Simulation summary

| Crystal | Space group | Case | Method | Remark | Energy relative to the P3m1 order with 8% unlike pairs [meV/atom] |
|---|---|---|---|---|---|
| Nb2SSeTe2 | P3m1 | P3m1 order with 31% unlike pairs | r²SCAN | doubtful: it includes the strain energy of another functional's geometry | -1.171 |